1. (101)-oriented alpha-cristobalite SiO₂ with 4.9 Q3 Si-OH surface sites per nm², band of the C-C stretch of CH bonded to two C and Hf (mixed with the bend of CH bonded to two C and Hf; the higher in wavenumber of 2 such; 4 modes per cell) at the reacting site after the step O-Hf(C5H5)2Cl* + H2O → O-Hf(C5H5)2(OH)* + HCl (earlier: HfCp2Cl2 binds at O-H and loses Cl as HCl), 1.6 nm² cell: GGA-PBEsol (remark: not checked against measurements; another conformer than in r2SCAN+rVV10; the product may have lower forms; rough, from few k-points) total in-plane IR intensity per cell (both components added) 3.5 km/mol
2. rutile titanium dioxide, Co replacing Ti (Co_Ti), charge 0, spin 1/2, about C1 symmetry, nucleus: Ti with 6 O at 1.88 to 2.01 Å, 3.5 Å from the atom with the most spin: PBEsol on HSE06 geometries (remark: not checked against measurements; a lower, rearranged state exists) quadrupole coupling constant eQV_zz/h for titanium-47 -20.1 MHz
3. 4H-silicon carbide (P6₃mc), P–vacancy complex (P_Si–V_C), on the hexagonal site of Si and the quasi-cubic site of C, net spin 0 μB at charge +3 and 1 μB at charge +2, in a metastable form at charge +2: DD-r2SCAN (remark: the pair isn't bound at some charges; such values missed their lab check) emission linewidth at 0 K for electron capture by the +3 charge state 0.37 eV
4. OH⁻ cleavage of the Si-O bond in Si(GeH₃)₃-OH, a cluster model of SiGe, in aqueous solution, 3 further explicit waters, etchant at 1 mol/L, associative path: LC-ωPBE-D3(BJ)/SMD//B3LYP-D4 (remark: this method missed its lab check) Gibbs free energy of association of the separated reactants into the reactant complex at 25 °C -11.9 kJ/mol, Gibbs energy of activation for TS1 measured from the separated reactants (Si-O formation and H transfer, 25 °C) 39.1 kJ/mol, free energy ΔG of the reaction intermediate referenced to infinitely separated reactants (adduct, 25 °C) 19.2 kJ/mol, Gibbs free energy ΔG at 25 °C of the second transition state, in which the Si–O bond breaks and H is transferred, referenced to infinitely separated reactants 46.6 kJ/mol, free energy of the product complex with respect to the isolated reactants at 25 °C -11.4 kJ/mol
5. titanium nitride (Fm3̄m), vacancy-mediated Sn diffusion, on N's site, paired with a vacancy of N: PBEsol on r2SCAN geometries (remark: not checked against measurements; activation energies built on it missed their lab check) migration barrier in all three dimensions 3.10 eV, energy of the highest solute–vacancy exchange transition state above the lowest-energy solute–vacancy pair 1.74 eV
6. otherwise clean InP(110), reaction H2(g) + Cl* → H* + HCl(g) (exchange with a surface group; the molecule's H atom bonds to the surface group's Cl atom, and the rest of the molecule stays on the surface) at a surface In atom, a neighbouring P bears H, 1.47 nm² cell: HSE06-D3(BJ)//r2SCAN+rVV10 (remark: not checked against measurements; that state lies past the path's highest saddle) adsorption energy before reaction (negative if bound) -0.16 eV
7. HfO2 (Pca21), Mg on Hf's site next to Si on Hf's site, charge -3, C1 symmetry, atom: the defect's Si, with 3 O as neighbours: r²SCAN on-site IFC along the stiffest principal axis (rest of the lattice fixed) 31.1 eV/Å², on-site force constant along the intermediate principal axis (all other atoms fixed) 30.0 eV/Å², on-site force constant along the softest direction (all other atoms fixed) 18.8 eV/Å²
8. silver, Nb-vacancy complex (Nb_Ag–V_Ag), in the lowest form on its migration path: GGA-PBEsol local moment of the impurity atom 0.0 μ_B, change in total magnetic moment due to the defect 0.0 μ_B
9. chd adsorbed on Ir(111) precovered with 1.9 (EtCp) per nm², 1.61 nm² cell, chd: 1,3-cyclohexadiene: rev-vdW-DF2 (remark: this method missed its lab check on clean surfaces; the clean surface's cell may differ in width) ΔE_ads relative to the clean surface (positive = weaker adsorption) 0.40 eV
10. surface-hydroxylated α-Al₂O₃(0001) with bridge-bonded OH at an areal density of 15.3 nm⁻², band of the O-H stretch of hydrogen-bonded OH bonded to two Al (the higher in wavenumber of 2 such; one mode per cell) at the reacting site before the step O-SiMe3* + TiCl4 → O-TiCl3* + SiMe3Cl (earlier: SiMe3(NMe2) binds at O-H and loses NMe2 as HNMe2), 1.4 nm² cell: r2SCAN+rVV10 (remark: not checked against measurements) infrared intensity I⊥ (per cell, field perpendicular to the surface plane) 140 km/mol
11. cubic BN (F-43m) with Si/(Si+N) = 3.12% (2.7×10²¹ cm⁻³), periodic array of neutral dopants, at the undoped r2SCAN lattice, site symmetry 3m, no spin-orbit coupling: LAK on r2SCAN geometries (remark: not checked against measurements; another form is close in energy, and other methods may prefer it; other states lie between the host-like edges) theoretical dopant-induced band-gap change ΔEg between host-derived band edges 0.394 eV
12. gaseous W(vinyl)Cl5, name: pentachloro(vinyl)tungsten: G0W0@ωB97X-D3(BJ)//ωB97X-D3(BJ) (remark: not checked against measurements) negative of the energy of occupied level 13 relative to vacuum, counted from the highest, degenerate levels grouped 14.8 eV, negative of the energy of occupied level 14 relative to vacuum, counted from the highest, degenerate levels grouped 15.2 eV, negative of the energy of occupied level 15 relative to vacuum, counted from the highest, degenerate levels grouped 15.2 eV, negative of the energy of occupied level 16 relative to vacuum, counted from the highest, degenerate levels grouped 16.2 eV, negative of the energy of occupied level 17 relative to vacuum, counted from the highest, degenerate levels grouped 19.5 eV, negative of the energy of occupied level 18 relative to vacuum, counted from the highest, degenerate levels grouped 24.5 eV
13. rutile tin dioxide (P4₂/mnm), Cr replacing Sn (Cr_Sn), charge +1, spin 1/2, about D2h symmetry, nucleus: Sn with 6 O at 2.06 to 2.09 Å, 5.87 Å from the atom with the most spin, mean of 4 alike: HSE (remark: the ground state is unsure; the isotropic part lacks core polarization) isotropic ¹¹⁹Sn hyperfine coupling constant A_iso -13.6 MHz, anisotropic ¹¹⁹Sn hyperfine coupling constant b (A∥ = a + 2b) -0.32 MHz
14. hydrolysis of the Si–Ge bond in the SiGe cluster model SiH₂(GeH₃)-GeH₃ by H2O in aqueous solution, 6 further explicit waters, in pure water, associative path: ωB97M-V/C-PCM//B3LYP-D4 (remark: this method missed its lab check; ωB97M-V's barriers for Ge and SiGe are far above those from measured etch rates) largest free energy barrier at 25 °C measured from the reactants or any preceding minimum 112.9 kJ/mol, log10(k_Eyring/s⁻¹) per bond at 25 °C in pure water -7.0
15. alpha-gallium oxide (R3̄c), W replacing Ga (W_Ga), charge +3, no free-carrier scattering, 1e20 defects/cm³: r2SCAN + T-matrix and Boltzmann transport (remark: this method missed its lab check on dopants that give free carriers) average mass-only phonon-defect scattering rate at 1.5 THz 0.92 ns⁻¹, average mass-only phonon-defect scattering rate at 2 THz 4.5 ns⁻¹, average mass-only phonon-defect scattering rate at 3 THz 97 ns⁻¹, average mass-only phonon-defect scattering rate at 4 THz 64 ns⁻¹, average mass-only phonon-defect scattering rate at 6 THz 43 ns⁻¹, average mass-only phonon-defect scattering rate at 8 THz 41 ns⁻¹
16. bixbyite indium oxide, N–vacancy complex (N_O–V_In), charge 0, spin 1, on the In site with 6 O at a mean 2.19 Å, about C1 symmetry, nucleus: In with 5 O at 2.13 to 2.17 Å and 1 N at 2.50 Å, 2.5 Å from the atom with the most spin: PBEsol on HSE06 geometries (remark: the isotropic part lacks core polarization) Fermi contact hyperfine parameter a of ¹¹⁵In 144 MHz, ¹¹⁵In dipolar hyperfine coupling T (A∥ = A_iso + 2T) 10.5 MHz
17. prereaction complex for gas-phase formation of Pt(CH₃CH₂O)F₅ and HF from PtF₆ and CH₃CH₂OH by protonolysis, triplet: r2SCAN-D4//ωB97X-D3(BJ) (remark: not checked against measurements; strong spin-orbit coupling is left out) enthalpy at 298 K with respect to the infinitely separated reactants -115.4 kJ/mol
18. clean Ru(0001), Ti atom (bonded to 4 O) of intact adsorbed Ti(OiPr)4, coverage 0.63 per nm²: RPBE ΔSCF on r2SCAN+rVV10 geometries (remark: not checked against measurements; less sure for a transition metal in a compound) core-level Ti 2p3/2 binding-energy shift (relative to Ti bonded to 4 O in gaseous Ti(OiPr)4, after adding the adsorbate-free surface's work function) -1.31 eV
19. a single Co adatom on two layers of pseudomorphic Ru on Cu(111): r2SCAN+rVV10 (remark: this method missed its lab check on metal adatoms; the adatom is partly embedded, or the surface buckles under it; probably depends on the cell's size; the slab's magnetism may be an artefact; the added element's arrangement is assumed) adsorption energy relative to the free atom (negative = bound) -6.457 eV
20. Rh(CF₃C(O)CC(CF₃)O)(CO)₂(ads) → Rh(CO)₂(ads) + CF₃C(O)CC(CF₃)O(ads) on Rh(111): rev-vdW-DF2 (remark: this method missed its lab check; the saddle has no imaginary mode on a rigid slab; the barrier may be far too high, as the path may not begin at the reactant's lowest pose) barrier height from the adsorbed reactant to the transition state 0.34 eV
21. the reaction Si2H6* → 2 SiH3* on Si-terminated MnP-type RhSi(011) (axes b < a < c) precovered with 12.6 Si per nm², 1.58 nm² cell: r2SCAN+rVV10//rev-vdW-DF2 (remark: the same calculation in rev-vdW-DF2 missed its lab check on clean surfaces' barriers; the search may have missed a lower arrangement of the layer; the clean surface was searched harder than the layer; it binds differently on the clean surface; the clean surface's value is doubtful) transition-state destabilization relative to the clean surface, both energies referenced to the gas (positive = less stable) 0.66 eV
22. ZrN(100) surface carrying 9.5 adsorbed bromine atoms per nm², with no adsorbates beforehand, 0.84 nm² cell: rev-vdW-DF2//r2SCAN+rVV10 electron work function 5.58 eV, work-function difference, modified minus unmodified surface 2.86 eV
23. Si–H bond scission by HF(aq) in the SiH(SiH₃)(OH)–H cluster model of Si, 3 further explicit waters, etchant at 1 mol/L, associative path: r2SCAN-D4/SMD//B3LYP-D4 (remark: this method missed its lab check; the change with temperature is unreliable) log10 of the reaction rate per bond in 1/s from the Eyring equation at 80 °C with 1 M etchant 4.3
24. F-decorated V_O near the interface between the (100) face of orthorhombic Hf₀.₅Zr₀.₅O₂ and amorphous SiO₂, 5.7 Å into the amorphous SiO2 from interface 1: HSE (remark: one site in one model; this method missed its lab check) ε(+1/0) above the valence band of orthorhombic-phase Hf₀.₅Zr₀.₅O₂ 3.97 eV, ε(0/-1) above the valence band of orthorhombic-phase Hf₀.₅Zr₀.₅O₂ 5.19 eV